DFT results

Formula  Space group  Case  Theory  Remark  Initial-state C 1s BE shift vs. the perfect crystal (avg. of 3 atoms, 2.4 Å from defect center) [eV]  Initial-state Si 2p BE shift vs. the perfect crystal (avg. of 3 atoms, 2.8 Å from defect center) [eV]  Initial-state C 1s BE shift vs. the perfect crystal (avg. of 4 atoms, 3.4 Å from defect center) [eV]  Initial-state C 1s core-level shift ΔEB with respect to the perfect crystal for the atom at 3.6 Å from the defect centre [eV]  Initial-state Si 2p BE shift vs. the perfect crystal (avg. of 3 atoms, 3.6 Å from defect center) [eV]  Initial-state Si 2p core-level shift ΔEB with respect to the perfect crystal for the atom at 4.5 Å from the defect centre [eV]
4H-SiC  P63mc  P on C's site next to Sc on Si's site, 4H polytype, charge 0, on the C site with 4 Si at 1.89 Å and the Si site with 4 C at 1.88 to 1.89 Å  DFT-r2SCAN  such values missed their lab check  -1.00  0.01  0.06  0.75  -0.07  0.24